r2SCAN run on low-density non-crystalline InGaZnO4 (mass density 4.75 g/cm³), In atom (bonded to 5 O; 3.77 Å from the defect) at an O vacancy holding one H (charge +1; as H on metal; the missing O was bonded to 1 In and 3 Zn; nearest metals Zn at 1.9 Å, In at 1.9 Å, Zn at 2.0 Å, Zn at 3.1 Å and Zn at 3.2 Å) (remark: not checked against measurements; a learned potential made the glass; without the cell's charged background, about 0.2 eV higher per unit of positive charge; with the core hole its sign may differ) finished: initial-state In 1s binding-energy shift (relative to its element's mean in the defect-free film) = 0.24 eV, initial-state In 1s binding-energy shift (relative to the same atom without the defect) = 0.08 eV